DFT results

Ba2RhCu in Amm2 | r²SCAN | Rh-site V_zz: 6.19 ×10²¹ V/m² | quadrupole asymmetry parameter for rhodium: 0.91 | Cu-site V_zz: -5.70 ×10²¹ V/m² | quadrupole asymmetry parameter for copper: 0.35 | magnitude of the Cu quadrupole coupling constant: 30.3 MHz | highest NQR transition frequency for Cu: 15.5 MHz
Co2ZrSn in P6_3/mmc | r²SCAN | Co-site V_zz: -1.19 ×10²¹ V/m² | quadrupole asymmetry parameter for cobalt: 0.27 | magnitude of the Co quadrupole coupling constant: 12.1 MHz | highest NQR transition frequency for Co: 2.57 MHz | Zr-site V_zz: -1.98 ×10²¹ V/m² | quadrupole asymmetry parameter for zirconium: 0.25
Mg2PdZnGa in P2_1/m | r²SCAN | Pd-site V_zz: 2.80 ×10²¹ V/m² | quadrupole asymmetry parameter for palladium: 0.01 | magnitude of the Pd quadrupole coupling constant: 44.7 MHz | highest NQR transition frequency for Pd: 13.4 MHz | Zn-site V_zz: 4.21 ×10²¹ V/m² | quadrupole asymmetry parameter for zinc: 0.25
C6H9ClCuN2O4 in P-1 | r2SCAN+rVV10 | Cu-site V_zz: -11.3 ×10²¹ V/m² | quadrupole asymmetry parameter for copper: 0.18 | magnitude of the Cu quadrupole coupling constant: 60.3 MHz | highest NQR transition frequency for Cu: 30.3 MHz | Cl-site V_zz: 12.1 ×10²¹ V/m² | quadrupole asymmetry parameter for chlorine: 0.62
KLiAg2Cl4 in I222 | r2SCAN+rVV10 | K-site V_zz: 0.043 ×10²¹ V/m² | quadrupole asymmetry parameter for potassium: 0.82 | magnitude of the K quadrupole coupling constant: 0.063 MHz | highest NQR transition frequency for K: 0.035 MHz | Li-site V_zz: 0.054 ×10²¹ V/m² | quadrupole asymmetry parameter for lithium: 0.46
ScPd9Ag2 in P4/mmm | r²SCAN | Sc-site V_zz: -0.28 ×10²¹ V/m² | quadrupole asymmetry parameter for scandium: 0.00 | magnitude of the Sc quadrupole coupling constant: 1.49 MHz | highest NQR transition frequency for Sc: 0.319 MHz | Ag-site V_zz: 0.49 ×10²¹ V/m² | quadrupole asymmetry parameter for silver: 0.00
KH3PO3F in P21/c | r²SCAN | F-site V_zz: 15.1 ×10²¹ V/m² | quadrupole asymmetry parameter for fluorine: 0.02
Pd4CuTe in Cmcm | r²SCAN | Cu-site V_zz: -1.64 ×10²¹ V/m² | quadrupole asymmetry parameter for copper: 0.80 | magnitude of the Cu quadrupole coupling constant: 8.72 MHz | highest NQR transition frequency for Cu: 4.80 MHz | Te-site V_zz: -4.70 ×10²¹ V/m² | quadrupole asymmetry parameter for tellurium: 0.26